a vacuum-separated ZrO$_{2}$ ($\bar{1}$01) slab containing 8 cation layers and constructed from the monoclinic structure (space group P21/c) (with 2 × (O replaced by 2 F) on each face per 35 Å² cell) was studied in r²SCAN+rVV10 (remark: not checked against measurements), where its surface energy σ (mean of both faces, relative to the crystal and free HF and H2O at 0 K) equals -0.42 J/m^2, its energy measured from bulk monoclinic (P21/c) and reservoirs of free HF and H$_{2}$O at 0 K equals -115.0 meV per cation, its reaction energy relative to the bare film per O replaced by 2 F, consuming HF and releasing H$_{2}$O (negative if favorable) equals -2.286 eV, its vacuum-level difference ΔE$_{vac}$ between the two sides (absolute value) equals 0.00 eV and its ionization energy shift with respect to the bare film (referenced to the bulk band edge, average of both faces) equals 1.89 eV.
Within one-shot HSE06 on r²SCAN+rVV10 orbitals and geometries, a vacuum-separated HfO$_{2}$ (110) slab containing 5 cation layers and constructed from the monoclinic structure (space group P21/c) (bare) (remark: not checked against measurements) is found to have a surface energy σ (mean of both faces) of 1.73 J/m^2 and an energy above the bulk monoclinic (P21/c) polymorph of 819.1 meV per cation.
a vacuum-separated Hf$_{0.5}$Zr$_{0.5}$O$_{2}$ (001) slab containing 6 cation layers and constructed from the monoclinic structure (space group P21/c) (Hf and Zr in alternate planes, with 2 HF taken up on each face per 27 Å² cell) was studied in one-shot HSE06 on r²SCAN+rVV10 orbitals and geometries (remark: not checked against measurements), where its surface energy σ (mean of both faces, relative to the crystal and free HF at 0 K) equals -0.67 J/m^2, its excess energy over the bulk monoclinic (P21/c) polymorph and free HF molecules at 0 K equals -185.0 meV per cation, its polymorph energy of the bulk from which the slab was cut, measured from the monoclinic (P21/c) bulk equals 0.1 meV per cation and its adsorption energy per HF relative to the bare film (negative if favorable) equals -1.836 eV.